Simulation summary

| Compound | Case | Method | Remark | Result |
|---|---|---|---|---|
| Cl-Si(100) surface (2×1, 1 Cl on each dimer atom) | etch step (*Si)2(*SiCl)SiCl + Cl2(g) → (*Si)2SiCl2 + *SiCl2 (Cl2 breaking the Si-Si dimer bond; biaxially strained by +2%), 1.23 nm² cell | HSE06-D3(BJ)//r2SCAN+rVV10 | its k-points omit Γ, so the gap may be too wide | computed electronic gap of the starting thin slab model, counting surface states 1.91 eV; highest occupied level of the slab relative to the vacuum level before reaction -6.67 eV; vacuum-referenced lowest unoccupied eigenvalue of the slab prior to the step -4.76 eV; computed electronic band gap of the product-adsorbed thin slab, with surface states included 2.02 eV |
| hydrogen-terminated germanium (110) with one Ge-H bond per top-layer atom | etch step (*Ge)(*GeH)2GeH + Br2(g) → (*GeH)2GeHBr + *GeBr (Br2 breaking the Ge-Ge back bond), 1.36 nm² cell | HSE06-D3(BJ)//r2SCAN+rVV10 | its k-points omit Γ, so the gap may be too wide | computed electronic gap of the starting thin slab model, counting surface states 2.47 eV; highest occupied level of the slab relative to the vacuum level before reaction -5.14 eV; vacuum-referenced lowest unoccupied eigenvalue of the slab prior to the step -2.67 eV; computed electronic gap of the thin product slab (surface states included, no gas-phase products present) 2.30 eV; highest occupied orbital energy ε_HOMO of the slab relative to E_vac (post-step, any volatile product removed) -5.65 eV; vacuum-aligned lowest unoccupied level of the product slab, free of gaseous products -3.35 eV |
| OH-terminated amorphous SiO2 (4.1 OH nm⁻²) | reaction O-H* + O-Y(OH)2* → (O)2Y(OH)* + H2O (condensation; following O-H* + YCp3 → O-Y(C5H5)2* + CpH and then O-Y(C5H5)2* + H2O → O-Y(C5H5)(OH)* + CpH and then O-Y(C5H5)(OH)* + H2O → O-Y(OH)2* + CpH; the grafted Y is bonded to two O and one OH of the surface), 1.45 nm² cell | HSE06-D3(BJ)//r2SCAN+rVV10 | a surface group had already gained or lost an atom, unlike in the equation; may be largely strain; one patch of a glass that a learned potential made; the starting fragment isn't quite the equation's | computed final-state band gap Eg of the thin slab (with surface states, without any gas-phase product) 6.56 eV; highest occupied orbital energy E_HOMO of the reacted slab (vacuum level at zero, any gaseous product desorbed) -8.03 eV; lowest unoccupied energy level of the product slab with respect to vacuum, without any gaseous by-product -1.47 eV |